Y3Mn2Sb3O14 (space group R-3m, #166), (10-14) face, terminated by half a plane of O over 2 O and YMn2Sb, from the bulk band edges by r2SCAN+U => EA 3.32 eV
magnesium gallium molybdenum oxide (MgGaMoO4) (space group Imma, #74), (001) face, terminated by Ga over Mo2O4, from the bulk band edges by HSE06 => EA 2.43 eV
AgCuCdSiSe4 (space group I-4, #82), (001) face, terminated by Cu (out of AgCu) over 2 Se, from the bulk band edges by HSE06 => EA 4.16 eV
barium aluminum oxide (BaAl4O7) (space group Pmn21, #31), (010) face, terminated by 2 O over BaAl2, from the bulk band edges by r2SCAN => EA 2.24 eV
CaAl2O(BO3)2 (space group R-3c), (01-18) surface, ending in O over Al, O and O, from the bulk band edges by r2SCAN => EA 2.19 eV
barium manganese sulfide (BaMnS2) (space group Cmcm, #63), (100) face, terminated by BaMnS2 over BaMnS2, from the bulk band edges by HSE06 => EA 2.42 eV
Er(OH)2Cl (space group P21/m), (001) surface, ending in Cl over H, from the bulk band edges by HSE06 (remark: 4f levels left out) => EA 2.06 eV
calcium yttrium zirconium oxide (CaY2ZrO6) (space group R3, #146), (11-20) face, terminated by O over O and O, from the bulk band edges by r2SCAN => EA 1.41 eV
magnesium vanadium oxide (MgVO3) (space group Cmcm, #63), (101) face, terminated by MgVO3 over MgVO3, from the bulk band edges by r2SCAN => EA 2.61 eV
octalithium plumbate (space group R-3, #148), (0001) face, terminated by 3 Li over 3 O, from the bulk band edges by r2SCAN => EA 1.23 eV
gadolinium aluminate (space group Imma, #74), (001) face, terminated by half a plane of O over O, from the bulk band edges by HSE06 => EA 2.07 eV
ordered PbZr0.75Ti0.25O3 (space group I4mm, #107), (100) face, terminated by Pb4O4 over Zr3TiO8, from the bulk band edges by HSE06 => EA 2.36 eV
nickel cobalt chromium sulfide (NiCoCr4S8) (space group F-43m, #216), (100) face, terminated by Cr2S4 over Co, Cr2S4 and Ni, from the bulk band edges by HSE06 => EA 5.37 eV
potassium neodymium copper sulfide (KNd2CuS4) (space group Cmcm, #63), (001) face, terminated by KCuS over S, from the bulk band edges by HSE06 (remark: 4f levels left out) => EA 3.51 eV
yttrium silver sulfide (YAgS2) (space group Pnma, #62), (100) face, terminated by S over Ag, from the bulk band edges by r2SCAN => EA 4.08 eV
AgHgPS4 (space group Pc), (10-1) surface, ending in half a plane of S over 2 S, from the bulk band edges by r2SCAN => EA 4.11 eV
zinc nickel oxide (ZnNiO2) (space group R-3m, #166), (10-14) face, terminated by ZnNiO2 over ZnNiO2, from the bulk band edges by HSE06 => EA 2.32 eV
calcium iron oxide (CaFe4O6) (space group Cmcm, #63), (001) face, terminated by CaO over O, from the bulk band edges by HSE06 => EA 1.60 eV
SrAs2O6 (space group P63/mcm), (10-10) surface, ending in 2 O over As, from the bulk band edges by r2SCAN => EA 4.71 eV
Pr4N2Te3 (space group Pnma), (001) surface, ending in Te over Pr, from the bulk band edges by r2SCAN+rVV10 (remark: 4f levels left out) => EA 3.26 eV
BaCa2Ge3O9 (space group P-1, #2), (001) face, terminated by O over 2 O, from the bulk band edges by HSE06 => EA 1.65 eV
Y4TiO4Se4 (space group C2/m, #12), (001) face, terminated by Se over Ti, from the bulk band edges by r2SCAN => EA 5.54 eV
strontium cobalt nitride (Sr5Co2N4) (space group P4/ncc, #130), (100) face, terminated by half a plane of Sr over SrN, from the bulk band edges by r2SCAN => EA 2.25 eV
ordered Ba0.75Sr0.25MoO4 (space group P1, #1), (001) face, terminated by Ba over O, from the bulk band edges by HSE06 => EA 1.07 eV
calcium iron oxide (CaFe5O7) (space group Cmcm, #63), (130) face, terminated by CaO (out of CaO3) over 2 O, 2 Fe, 2 O (out of CaO3), 2 Fe, 2 O, 2 Fe, 2 O, 2 Fe, CaO3, 2 Fe, 2 O, 2 O, 2 Fe, CaO3 and 2 Fe, from the bulk band edges by HSE06 => EA 2.54 eV
strontium magnesium copper phosphide (Sr3Mg2Cu2P4) (space group P-3m1, #164), (0001) face, terminated by Mg over P, from the bulk band edges by HSE06 => EA 1.89 eV
ordered In0.75Ga0.25N (space group Cm, #8), (11-1) face, terminated by InGaN2 over In2N2, from the bulk band edges by HSE06 => EA 5.12 eV
H-lanthanum borate, (11-1) face, terminated by O over O and O, from the bulk band edges by r2SCAN => EA 1.54 eV
DySI (space group Pmmn, #59), (001) face, terminated by I over Dy, from the bulk band edges by r2SCAN+rVV10 (remark: 4f levels left out) => EA 3.87 eV
alpha-magnesium sesquicarbide, (110) face, terminated by Mg over C, from the bulk band edges by r2SCAN => EA 1.40 eV
stannite-type CuZn2GaSe4, (110) face, terminated by CuGaSe2 over Zn2Se2, from the bulk band edges by HSE06 => EA 4.02 eV
zinc tin phosphide (space group P-4m2, #115), (110) face, terminated by half a plane of P over ZnSn, from the bulk band edges by HSE06 => EA 4.39 eV; vs experiment: ZnSnP2 (chalcopyrite, I-42d): electron affinity = 4.25 eV